Zr (Ibam, no. 72) by PET-MAD-S 1.6 (machine-learned potential) (remark: doubtful: it relaxed to a cell whose proportions differ from the given one's by over 8%) -> structural energy difference ΔE relative to the bcc phase -114.7 meV atom⁻¹